Computed values

reaction Ru(C2H5)Cp(CO)2* → Ru(C2H5)(CO)2* + (Cp)* on Ru(0001) precovered with 7.5 CO per nm², slab cell with a surface area of 1.59 nm² by RPBE//rev-vdW-DF2 (remark: DFT didn't follow the whole path) => ETS relative to the gas-phase reactant 3.94 eV